{"compound": "BiInSb4Te9", "system": "two-dimensional (2D) nanosheet, +0.8% biaxial strain in its plane", "method": "PBEsol", "remark": "doubtful", "CBM depth below vacuum [eV]": 4.61}
{"compound": "LaYbAl2O6", "space_group": "P-3m1", "system": "on the lattice of YYbAl2O6", "method": "PBEsol", "remark": "4f levels left out", "computed Eg^dir [eV]": 4.159}
{"compound": "rock-salt zirconium(III) nitride", "space_group": "Fm-3m", "system": "+0.75% biaxial strain in the (001) plane", "method": "AM05", "remark": "without LO-TO splitting", "highest Γ-point phonon frequency [cm-1]": 507}
{"compound": "ZnSiN2", "space_group": "R-3m", "method": "vdW-DF2", "formation energy from the elements [eV per atom]": -0.35}